DFT results

MnRuAs2P2 (P2/m), 1/1 superlattice; DFT-r2SCAN; net magnetization: 0.31 μB per atom